crystal & space group & system & method & remark & ionization potential [eV] \\
\hline
Mg₃SeTe₂ & P6₃mc, #186 & (101̄0) facet, 7.8 Å thick layer & PBE & - & 5.7 \\
SnBiSbTe₄ & R3m, #160 & 2D slab, 1 monolayer & rev-vdW-DF2 & doubtful & 5.2 \\